Simulation summary

We ran PBE+D3(BJ) on SnZrHf2S8 (#10) (under biaxial strain of +2.4% in the (001) plane) and found that its volume per atom is 22.7 Å3/atom.
We ran PET-OMat-S (machine-learned potential) on TiCrCN (#8) and found that its volume per atom is 9.4 Å3/atom.